Simulation summary

With LDA, we obtain for ordered AlAs0.5Sb0.5 (P-4m2, No. 115) (-3% uniaxial strain along [100], other dimensions held) a CBM effective mass of 0.19 m0.
Calculations on SiO2 (P6222, No. 180) (-0.5% uniaxial strain along [0001]) with PBE yield a CBM effective mass of 0.52 m0. In the lab, SiO2 (amorphous) shows an electron mass of 0.5 m_e (film, tunnelling effective mass, thermally grown thin oxide, Fowler-Nordheim tunnelling).
Calculations on Cs2HfCl6 (Fm-3m, No. 225) (-1.5% biaxial strain in the (110) plane) with PBEsol (remark: doubtful) yield a CBM effective mass of 1.83 m0.
Calculations on Pb3Sn2TiO9 (Pm, No. 6) with r²SCAN yield a CBM effective mass of 0.45 m0.
With rev-vdW-DF2, we obtain for orthorhombic GeS (Pnma, No. 62) (-1% uniaxial strain along [001]) a CBM effective mass of 0.26 m0.
With TASK, we obtain for HfTiPt2S8 (C2/m, No. 12) a CBM effective mass of 0.49 m0.
With r²SCAN, we obtain for SrSi6N8 (Imm2, No. 44) (-4.5% uniaxial strain along [001]) a CBM effective mass of 1.68 m0.
With PBEsol, we obtain for Zr3Ge3N8 (C2, No. 5) (-1% biaxial strain in the (100) plane) a CBM effective mass of 0.62 m0.
With PBEsol+U, we obtain for CSiO4 (F-43m, No. 216) a CBM effective mass of 0.64 m0.
With LDA, we obtain for ZrPtS4 (C2/m) a CBM effective mass of 0.39 m0.
With AM05+U, we obtain for GdYN2 (P-6m2, No. 187) (remark: doubtful: the gap is so narrow that the bands may be inverted) a CBM effective mass of 0.23 m0.
With PBE, we obtain for Al3PN2 (Cmc21) (-1.5% uniaxial strain along [001]) a CBM effective mass of 0.38 m0.
With PBE+D3(BJ), we obtain for MoSSe (P63mc, No. 186) a CBM effective mass of 0.55 m0.
With PBEsol, we obtain for YCd2InO5 (P63/mmc, No. 194) a CBM effective mass of 0.21 m0.
Calculations on TeBr2 (P42/mnm, No. 136) (on the lattice of TeI2) with r2SCAN+D3(BJ) yield a CBM effective mass of 0.51 m0.
With LDA, we obtain for In2Ga3P2As3 (Imm2, No. 44) (-3% uniaxial strain along [001]) (remark: doubtful: the gap is so narrow that the bands may be inverted) a CBM effective mass of 0.02 m0.
With vdW-DF-cx, we obtain for Mg5Zn2S7 (Immm, No. 71) a CBM effective mass of 0.45 m0.
With PBEsol, we obtain for AgLi7O4 (Cm) a CBM effective mass of 0.64 m0.
With PBE, we obtain for NaLiTaNbO6 (C2, No. 5) (+2% biaxial strain in the (100) plane) (remark: doubtful: the result may have an error that comes from the set-up or the analysis) a CBM effective mass of 3.14 m0.
Calculations on Mg2HfZrO6 (I4/m) with PBE yield a CBM effective mass of 0.33 m0.
With PBEsol, we obtain for GaAlAsSb (R3m, No. 160) a CBM effective mass of 0.08 m0.
With LDA, we obtain for In2AlPSb2 (I-4m2) (remark: doubtful: the gap is so narrow that the bands may be inverted) a CBM effective mass of 0.03 m0.
Calculations on B3NP2 (Imm2, No. 44) (+3% biaxial strain in the (100) plane, other dimensions held) with PBE (remark: doubtful) yield a CBM effective mass of 0.39 m0.
With LDA, we obtain for Ba3SrTa2O9 (P-3m1, No. 164) a CBM effective mass of 0.74 m0.